According to r2SCAN+rVV10, the 180° wall between polar domains on the (10-10) plane of wurtzite InN (the zigzag inversion boundary IDB*) (remark: not checked against measurements; one structure has almost no gap; small changes of the gap are unreliable) has a computed electronic band gap (of a single domain, on the supercell's k-mesh) of 0.07 eV, a computed electronic band gap (with the walls, on the supercell's k-mesh) of 0.08 eV, a ΔE_v (relative to single domain) of 0.01 eV and a conduction band offset relative to a single domain of 0.02 eV.
According to HSE06 on r2SCAN+rVV10 geometries, P21/c-phase ZrO2 with an uncompensated oxygen-vacancy concentration of 3.12% of oxygen sites (clamped to the polar phase's (111) plane at 0% biaxial strain, in its own lowest orientation, Zr32O62 cell) (remark: not checked against measurements; the monoclinic phase is strongly distorted) has a computed electronic band gap (counting any defect levels) of 1.80 eV.
According to r2SCAN+rVV10, wz-GaN with a cation-site Sc concentration of 25% ((0001) film at -2% biaxial strain, one quasi-random Ga36Sc12N48 cell) (remark: the same calculation in HSE06 missed its lab check) has a computed electronic band gap (counting any defect levels) of 3.03 eV.
At the r2SCAN+rVV10 level, 12.5 cat% Si-doped t-ZrO2 (P42/nmc) with dopants filling, one after another, neighboring cation layers normal to the polar-phase a axis (stress-free, Zr28Si4O64 cell) (remark: not checked against measurements; the tetragonal cell is distorted, and is tetragonal only on average) shows a computed electronic band gap (counting any defect levels) of 4.39 eV.
According to HSE06 on r2SCAN+rVV10 geometries, wurtzite Al0.83Sc0.17N with In on 8.33% of the cation sites (stress-free, one quasi-random Al36Sc8In4N48 cell, uniform polarization reversal through the layered hexagonal structure) has a computed electronic band gap (at the transition state) of 3.54 eV.
According to HSE06 on r2SCAN+rVV10 geometries, a rutile (101) TiO2/SiO2 SL (2 and 1 cation planes in turn, stress-free, space group P21/c) (remark: not checked against measurements) has a computed electronic band gap of 3.62 eV.
At the HSE06 on r2SCAN+rVV10 geometries level, rocksalt Al0.67Sc0.33N co-doped with 8.33% Be on the cation sublattice and 8.33% O on the anion sublattice (stress-free, one quasi-random Al28Sc16Be4N44O4 cell) (remark: this method missed its lab check) shows a computed electronic band gap (counting any defect levels) of 2.74 eV.
At the r2SCAN+rVV10 level, the (010) 180° DW in polar Pca21-phase HfO2 (with the tetragonal pattern reversed and the polar layers shifted by half a cell, strained across the polar axis by 0% along a and -1.5% along b) (remark: not checked against measurements) shows a computed electronic band gap (of a single domain, on the supercell's k-mesh) of 5.00 eV, a computed electronic band gap (with the walls, on the supercell's k-mesh) of 4.34 eV, a ΔE_v (relative to single domain) of 0.39 eV and a conduction band offset relative to a single domain of -0.26 eV.
According to HSE06 on r2SCAN+rVV10 geometries, Hf0.5Zr0.5O2 + 6.25 at.% Ti (cation basis), orthorhombic Pbca, antipolar (clamped to the polar phase's (001) plane at -3% biaxial strain, in its own lowest orientation, one quasi-random Hf15Zr15Ti2O64 cell) (remark: not checked against measurements) has a computed electronic band gap (counting any defect levels) of 4.74 eV.
According to r2SCAN+rVV10, the 180° wall between polar domains on the (11-20) plane of wurtzite SiC (the armchair inversion boundary, at +2% biaxial strain across the polar axis) (remark: not checked against measurements; small changes of the gap are unreliable) has a computed electronic band gap (of a single domain, on the supercell's k-mesh) of 2.74 eV, a computed electronic band gap (with the walls, on the supercell's k-mesh) of 2.72 eV, a ΔE_v (relative to single domain) of 0.11 eV and a conduction band offset relative to a single domain of 0.09 eV.
At the DFT-LDA level, zirconium-doped zinc blende GaN, 18.8% of cation sites, with vacancy compensation on 6.25% of cation sites (stress-free, one quasi-random Ga36Zr9N48 cell) (remark: the same calculation in HSE06 missed its lab check) shows a computed electronic band gap (counting any defect levels) of 1.51 eV.
At the GGA-PBEsol level, monoclinic P21/c Hf0.5Zr0.5O2 doped with 6.25% Ce on the cation sites (clamped to the polar phase's (001) plane at -1% biaxial strain, in its own lowest orientation, one quasi-random Hf15Zr15Ce2O64 cell) (remark: not checked against measurements) shows a computed electronic band gap (counting any defect levels) of 2.32 eV.
According to HSE06 hybrid DFT, HfO2:Be (6.25 cat%) in the monoclinic P21/c phase with compensating V_O on 3.12% of sites (stress-free, one quasi-random Hf30Be2O62 cell) (remark: not checked against measurements) has a computed electronic band gap (counting any defect levels) of 5.54 eV.
According to HSE06 on r2SCAN+rVV10 geometries, Ti-substituted Pca2₁ ZrO2, 9.38% of cation sites (stress-free, one quasi-random Zr29Ti3O64 cell) (remark: not checked against measurements) has a computed electronic band gap (counting any defect levels) of 4.72 eV.
According to HSE06 on r2SCAN+rVV10 geometries, polar orthorhombic ZrO2 (space group 29) with cation-site Lu at 18.8% and compensating O vacancies on 4.69% of the O sublattice (stress-free, one quasi-random Zr26Lu6O61 cell) (remark: not checked against measurements; the polar phase is strongly distorted) has a computed electronic band gap (counting any defect levels) of 5.12 eV.
According to DFT-LDA, oxygen-deficient Al-doped rutile TiO2 (2 Ti-site Al and 1 O vacancy in 16 f.u.) (lowest arrangement found, (101) film strained 50% of the way to the lattice of IrO2, space group Cm) (remark: not checked against measurements; the rutile cell can't hold a distortion that may lower it; functionals give different space groups; for one orientation of the dopants) has a computed electronic band gap of 1.94 eV.
According to HSE06 hybrid DFT, tetragonal (P42/nmc) ZrO2 with Zn on 9.38% of the cation sites and compensating vacancies on 4.69% of the O sites (stress-free, one quasi-random Zr29Zn3O61 cell) (remark: not checked against measurements; the tetragonal cell is distorted, and is tetragonal only on average) has a computed electronic band gap (counting any defect levels) of 5.28 eV.
According to r2SCAN meta-GGA, antipolar orthorhombic ZrO2 (Pbca) with 6.25% of the cations replaced by Al and 3.12% of the anions by F (stress-free, one quasi-random Zr30Al2O62F2 cell) (remark: not checked against measurements) has a computed electronic band gap (counting any defect levels) of 4.14 eV.
At the HSE06 on r2SCAN+rVV10 geometries level, polar orthorhombic (Pca21) HfO2 with Zr on 25% of the cation sites, with the dopants filling adjacent cation planes in turn, normal to the polar phase's a axis (stress-free, Hf24Zr8O64 cell, uniform polarization reversal through the tetragonal structure) shows a computed electronic band gap (at the transition state) of 6.12 eV.
At the HSE06 hybrid DFT level, Bi-doped tetragonal (P42/nmc) Hf0.5Zr0.5O2 with Bi on 12.5% of cation sites and compensating vacancies on 3.12% of O sites (stress-free, one quasi-random Hf14Zr14Bi4O62 cell) (remark: not checked against measurements; the tetragonal cell is distorted, and is tetragonal only on average) shows a computed electronic band gap (counting any defect levels) of 4.46 eV.
At the HSE06 on r2SCAN+rVV10 geometries level, an antiparallel bilayer of CdI2-type ZnCl2 on H-MoTe2 in AbA BaC stacking (sites lettered from the bottom, anions in capitals, strained to a common lattice) (remark: not checked against measurements) shows a computed electronic band gap of 1.53 eV.
At the HSE06 on r2SCAN+rVV10 geometries level, (Ga, Nb)-codoped t-ZrO2 (P42/nmc) with dopants on 6.25% and 6.25% of cation sites, respectively (stress-free, one quasi-random Zr28Ga2Nb2O64 cell) (remark: not checked against measurements) shows a computed electronic band gap (counting any defect levels) of 4.75 eV.
According to r2SCAN meta-GGA, monoclinic P21/c Hf0.5Zr0.5O2 doped with 6.25% Sn on the cation sites (clamped to the polar phase's (001) plane at +2% biaxial strain, in its own lowest orientation, one quasi-random Hf15Zr15Sn2O64 cell) (remark: not checked against measurements) has a computed electronic band gap (counting any defect levels) of 4.16 eV.
At the HSE06 on r2SCAN+rVV10 geometries level, ZrO2:Sr (3.12 cat%) in the monoclinic P21/c phase with compensating V_O on 1.56% of sites (clamped to the polar phase's (001) plane at +2% biaxial strain, in its own lowest orientation, one quasi-random Zr31SrO63 cell) (remark: not checked against measurements) shows a computed electronic band gap (counting any defect levels) of 5.22 eV.